DFT results

Task: estimate the optB88-vdW//rev-vdW-DF2 result for the elementary step CHCHCHC* + * → CCHCHC* + H* on Ni(111) (remark: the same calculation in rev-vdW-DF2 missed its lab check).
Answer: forward barrier Ea,fwd, referenced to the adsorbed reactant 0.57 eV

Q: What does transition-state theory on r²SCAN+rVV10 give for one triplet O2 molecule in densified amorphous SiO2 (at one cell's bottleneck, in a ring of 9 Si and 9 O atoms, centred 2.08 Å from the nearest atom of the undisturbed glass, closest contact O to O 2.34 Å) (remark: not checked against measurements; the glass is a bond-switching model; the search can miss sites where the gas takes an electron or reacts; a lower path may be missing; uncertain by an order of magnitude or more; a real film may be far more permeable)?
A: The log₁₀[P/(mol m⁻¹ s⁻¹ Pa⁻¹)] (that cell, dilute gas, 25 °C) is -42.0, the log₁₀[P/(mol m⁻¹ s⁻¹ Pa⁻¹)] (that cell, dilute gas, 200 °C) is -32.3, the log₁₀[P/(mol m⁻¹ s⁻¹ Pa⁻¹)] (that cell, dilute gas, 400 °C) is -27.3 and the log₁₀[P/(mol m⁻¹ s⁻¹ Pa⁻¹)] (that cell, dilute gas, 900 °C) is -22.2.

Q: What does binary-encounter-Bethe (BEB) theory on Hartree-Fock orbitals with an ωB97M-V threshold give for gaseous CH2ClCH2Cl (name: 1,2-dichloroethane)?
A: The maximum total electron ionization cross section σ_max is 11.1 Å².

Q: What does harmonic transition-state theory on RPBE//rev-vdW-DF2 give for AlH₂(N(CH₃)₃)* decomposition to AlH₂* and N(CH₃)₃* over Co(0001) (remark: only an estimate, as no saddle converged; a reactant or product has no intact minimum; further bonds break past the saddle)?
A: The log10 of the forward rate constant in s⁻¹ at 200 °C is -4.4, the log10 of the forward rate constant in s⁻¹ at 300 °C is -1.3 and the log10 of the forward rate constant in s⁻¹ at 400 °C is 0.8.

Task: estimate the r²SCAN-D4//ωB97X-D3(BJ) result for the gas-phase dissociative ionization e⁻ + Sn(allyl)Cl3 → Sn(allyl)Cl2⁺ (rearranged) + Cl + 2 e⁻ (remark: not checked against measurements).
Answer: thermodynamic threshold energy at 0 K 10.86 eV

Task: estimate the r²SCAN result for an O atom (bonded to 3 Zn; 3.76 Å from the defect) at an O vacancy (charge 0; the missing O was bonded to 1 In, 1 Ga and 2 Zn; nearest metals Ga at 1.6 Å, Zn at 1.7 Å, In at 2.4 Å, Zn at 2.6 Å and Zn at 3.3 Å) in amorphous In-Ga-Zn oxide (In:Ga:Zn = 1:1:4) (remark: not checked against measurements; a learned potential made the glass; with the core hole its sign may differ).
Answer: initial-state O 1s core-level binding energy shift relative to the O average in the defect-free film -0.35 eV and O 1s binding energy shift in the initial-state approximation, relative to the same atom without the defect -0.06 eV

Q: What does LAK on r²SCAN geometries give for an O atom (bonded to 2 Ga and 1 Zn; 3.17 Å from the defect) at interstitial H (charge -1; as H on metal; nearest metals Ga at 1.7 Å, Ga at 1.8 Å, Ga at 2.5 Å, In at 2.8 Å and Ga at 3.2 Å) in InGaZnO₄ quenched into the amorphous state at 270 K ps⁻¹ (remark: such values missed their lab check; a learned potential made the glass; usually not the lowest form at this charge; includes a lasting rearrangement of the glass; the sign means little, as η is near 1)?
A: The C_Q (e²qQ/h) of ¹⁷O is -4.15 MHz.

Task: estimate the rev-vdW-DF2 result for H₂ on the (110) surface of molybdenum precovered with 5.3 chlorine atoms per nm² (1.12 nm² surface supercell) (remark: this method missed its lab check on clean surfaces).
Answer: chemisorption or physisorption energy (negative if bound) -0.14 eV

Q: What does r²SCAN on r²SCAN+rVV10 geometries give for a Ru atom (bonded to 4 O) of intact adsorbed RuO4 on clean (110) surface of tungsten (surface concentration Γ = 0.88 nm⁻²) (remark: partly dissociated, with a bond stretched by over 18%; at best metastable, as a reacted form is lower)?
A: The initial-state Bader charge of Ru (no core hole) is 1.36 e, the Bader charge of Ru with the core hole (hole charge included) is 1.00 e and the number of electrons gained by the adsorbate on core-hole formation from Bader analysis, which overestimates the charge transfer is 1.11.

Task: estimate the PBE0-D3(BJ) result for the gas-phase reaction Zn(thd)2 → Zn(thd) + thd (thd: 2,2,6,6-tetramethyl-3,5-heptanedionato) (remark: not checked against measurements).
Answer: bond dissociation enthalpy, ΔH_298 415.0 kJ mol⁻¹ and molar reaction entropy Δ_rS_m at 298 K and 1 bar 237 J/(mol K)

Q: What does PBE0-D3(BJ)//ωB97X-D3(BJ) give for the gas-phase ion-pair dissociation e⁻ + CHFI₂ → CHI₂⁺ + F⁻ + e⁻ (remark: not checked against measurements)?
A: The thermodynamic threshold energy at 0 K is 8.92 eV.

Task: estimate the scalar-relativistic r²SCAN result for an isolated pair of neutral Cu and Pb atoms (lowest electronic state found).
Answer: gap from the lowest to the next electron configuration found with the atoms 1.6 Å apart 0.01 eV, gap from the lowest to the next electron configuration found with the atoms 1.8 Å apart 0.51 eV, gap from the lowest to the next electron configuration found with the atoms 2 Å apart 0.80 eV and gap from the lowest to the next electron configuration found with the atoms 2.2 Å apart 0.95 eV

Task: estimate the r²SCAN+rVV10 + spin-orbit coupling result for substitutional defect Sb_W in an unsupported 2H-WS₂ sheet one monolayer thick (remark: such values missed their lab check).
Answer: (−/2−) CTL above the VBM 2.29 eV, (−/2−) CTL below the CBM -0.58 eV and ε(-1/-2) vs. vacuum -3.43 eV

Task: estimate the B3LYP-D4/C-PCM with no outer waters result for aqueous-phase [Zn(C₅H₅N)(H₂O)₅]2+ (octahedral, singlet, ligand bound by 1 ring N; ligand, in any protonation state: pyridine).
Answer: bond length d(Zn–N) to the ligand's ring donor atom 2.086 Å, d_min(Zn–OH2) 2.148 Å and length of the longest zinc–water bond 2.160 Å

Task: estimate the PBEsol on HSE06 geometries result for Al on Si's site next to In on Si's site in diamond cubic Si [Fd-3m] (charge -1, spin 1/2, about C3v symmetry, nucleus: Si with 3 Si at 2.33 to 2.34 Å and 1 In at 2.52 Å, 4.17 Å from the atom with the most spin, mean of 3 alike) (remark: the isotropic part lacks core polarization).
Answer: ²⁹Si isotropic hyperfine coupling constant -3.84 MHz and anisotropic HF interaction constant b for ²⁹Si (defined by A∥ = a + 2b) -3.52 MHz

Q: What does transition-state theory on rev-vdW-DF2//r²SCAN+rVV10 give for the reaction Hf(NMe2)4 → C8H23HfN4* + H* (by C-H scission; Hf(NMe2)4 = tetrakis(dimethylamido)hafnium) at a full inhibitor layer of butanethiol (bound by BuSH → C4H9S* + ½ H2; 6.1 per nm²), less one molecule per cell, on bare copper(111) (A = 1.48 nm², P = 10 Pa) (remark: not checked against measurements; a higher saddle may lie on the way; a product has no bond to the surface, and might desorb; with estimated vibrations)?
A: The log10 of the back-reaction rate constant in s⁻¹ at 250 °C is -2.5.

Task: estimate the r²SCAN result for wz-AlN:Mg,Ge with 16.7% Mg and 16.7% Ge as percentages of all cation sites (cell and ions relaxed to zero stress, single Al₃₂Mg₈Ge₈N₄₈ SQS cell) (remark: the same calculation in r2SCAN+rVV10 missed its lab check).
Answer: square of the thickness-mode electromechanical coupling factor kt 5.4 %

Q: What does r²SCAN+rVV10 give for pseudomorphic V on monolayer WS2?
A: The min(ε1, ε2) of the film vs its own bcc (110), tensile positive is 6.6 %, the upper principal value of the misfit strain tensor, reference own bcc (110) (tension positive) is 30.5 % and the epitaxial strain relative to fcc (111) at the same volume per atom (positive = tensile) is 19.6 %.

Q: What does r²SCAN give for amorphous W₂C (a-W₂C) (non-spin-polarized) (remark: a learned potential made the glass)?
A: The mean C Bader charge is -1.60 e and the mean W Bader charge is 0.80 e.

Task: estimate the r²SCAN-D4//ωB97X-D3(BJ) result for the gas-phase ion-pair dissociation e⁻ + WOCl₃ → WCl₃⁺ + O⁻ + e⁻ (remark: not checked against measurements; a ground state's spin is unsure).
Answer: thermodynamic threshold energy at 0 K 13.82 eV

Q: What does r²SCAN give for w-AlN with a 180° domain wall on (11-20) ((11-20) armchair IDB, εxx = εyy = -1% with z ∥ c) (remark: not checked against measurements)?
A: The wall energy is 299 mJ/m², the domain-wall sideways-motion barrier per unit area (entire wall advancing one step) is 337.9 mJ/m² and the ΔP between the adjacent domains is 278.8 μC cm⁻².

Q: What does PBEsol ΔSCF on r²SCAN+rVV10 geometries give for a surface Ni atom (bonded to 6 Si, and to N of the adsorbate; 1.7 Å below the adsorbate-free surface's top heavy atom) beside adsorbed atomic N on pristine NiSi(010) in the Pnma setting with b as the smallest lattice parameter (surface concentration Γ = 0.89 nm⁻²) (remark: its lab check passed, but had no case like this; the thin slab distorts; the surface is metastable, as it has a lower form; its calibration, in a metal, may not carry over)?
A: The Ni 2p3/2 core-level binding energy (CLBE, Fermi-level reference, aligned to one measured peak) is 853.27 eV.

Task: estimate the HISS result for an N vacancy near the interface of Si₃N₄ on polar GaN surfaces (3.9 Å into the GaN from interface 1, the Ga face, (0001), of GaN against Si3N4, total charge +2, reaction: H in the N vacancy → the vacancy + H on a nearby anion) (remark: one path at one site in one model; the products have a lower arrangement; not checked against measurements).
Answer: ΔE_rxn 1.30 eV

Q: What does optB88-vdW//rev-vdW-DF2 give for atomic H adsorbed on Rh(111) precovered with 6.0 H per nm² (1.01 nm² cell) (remark: the same calculation in rev-vdW-DF2 missed its lab check on clean surfaces)?
A: The E_form (ref. H₂(g)) is -0.41 eV and the weakening of adsorption relative to the clean surface (positive if weaker) is 0.05 eV.

Task: estimate the HISS result for silicon in place of carbon close to where SiO₂ meets the polar surfaces of the 4H polytype of SiC (5.8 Å into the 4H-SiC from interface 2, the C face, (000-1), of 4H-SiC against SiO2, at a site bonded to 4 Si, Fermi level at the VBM of 4H-SiC, against Si and graphite) (remark: one site in one model; not checked against measurements).
Answer: defect formation energy in charge state +2 4.12 eV, defect formation energy in charge state +1 3.89 eV and defect formation energy in charge state 0 4.35 eV

Task: estimate the RPBE//r²SCAN+rVV10 result for the reaction Hf(NMe2)4 → Hf(NMe2)3* + NMe2* (dissociative adsorption) on Ru(0001) with a 0.25 ML p(2×2) O overlayer in hcp hollow sites (surface cell area 1.01 nm²) (remark: not checked against measurements).
Answer: E_ads before reaction (negative = bound) 0.80 eV, reaction energy ΔE, separated reactants → product 0.94 eV and reaction energy ΔE, separated reactants → product, at the most favorable site found 0.61 eV

Q: What does ωB97M-V/SMD//B3LYP-D4 give for the aqueous cleavage of the Si-F bond of Si(OH)3-F by HO2⁻ (keeping its O-O bond) (3 further explicit waters, etchant at 1 mol/L, associative path) (remark: this method missed its lab check)?
A: The reactant-complex free energy at 25 °C, referenced to the free reactants is -20.8 kJ mol⁻¹, the Gibbs free energy of the first transition state (Si-O bond formation) relative to the separated reactants at 25 °C is 10.2 kJ mol⁻¹, the Gibbs free energy of the intermediate (adduct) relative to the separated reactants at 25 °C is -21.6 kJ mol⁻¹, the ΔG_TS2 relative to the free reactants (Si-F breaking, T = 25 °C) is 6.5 kJ mol⁻¹ and the product-complex free energy at 25 °C, referenced to the free reactants is -16.9 kJ mol⁻¹.

Q: What does r²SCAN give for an adatom of scandium on the L12 Al₃Sc(211) surface terminated by both aluminum and scandium (non-reconstructed surface, lowest-γ termination) (remark: not checked against measurements; a lower path may exist; uses lower magnetic states in which it wasn't relaxed)?
A: The hop-rate prefactor across [01-1] (Vineyard, harmonic approximation) is 70 THz and the imaginary frequency of the transition state across [01-1] (absolute value) is 2.1 THz.

Task: estimate the r²SCAN result for a near-interface N dangling bond back-bonded to two Si for Si₃N₄ on Si(001) (3.0 Å into the amorphous Si3N4 from interface 1, total charge 0, reaction: N• + H2 → N-H + H) (remark: one path at one site in one model; the released atom ends up bonded, not free; an end point may not be fully relaxed; only H's modes are counted; not checked against measurements).
Answer: zero-point energy contribution to the forward reaction barrier for hydrogen (¹H) -0.133 eV, zero-point energy correction to the forward activation energy, with deuterium -0.094 eV, ΔZPE of the reverse barrier with hydrogen -0.184 eV, ZPVE correction to the reverse reaction barrier with D -0.130 eV, ZPE correction to the reaction energy (H) 0.052 eV and zero-point energy correction to the reaction energy, with deuterium 0.036 eV

Q: What does ωB97M-V//ωB97X-D3(BJ) give for the gas-phase ion-pair dissociation e⁻ + RuO₃F → RuO₂F⁺ + O⁻ + e⁻ (remark: not checked against measurements; unsure, as CCSD(T) disagrees; the double hybrid and the other functionals disagree; a ground state's spin is unsure)?
A: The thermodynamic threshold energy at 0 K is 12.37 eV.

Q: What does r²SCAN+rVV10 give for a free-standing brookite TiO₂(210) slab with 6 cation layers (Miller indices referred to a 9.2 × 5.4 × 5.1 Å cell, clean surface) (remark: not checked against measurements; the k-mesh can miss a band edge)?
A: The ionization energy averaged over both surfaces is 7.51 eV, the electron affinity χ (two-surface average) is 4.88 eV and the calculated band-gap energy (counting any surface states) is 2.6 eV.

Task: estimate the one-shot HSE06 on r²SCAN+rVV10 orbitals and geometries result for a freestanding (110)-oriented ZrO₂ thin film 8 cation layers thick, cut from the ferroelectric orthorhombic Pca2_1 phase (polar axis ∥ c, double-sided H₂O adsorption at 5 per 37 Å² per face) (remark: not checked against measurements; some molecules are loosely bound and turn easily; sensitive to the arrangement of H; the k-mesh can miss a band edge).
Answer: ionization energy averaged over both surfaces 6.58 eV, electron affinity χ (two-surface average) 0.81 eV and calculated band-gap energy (counting any surface states) 5.8 eV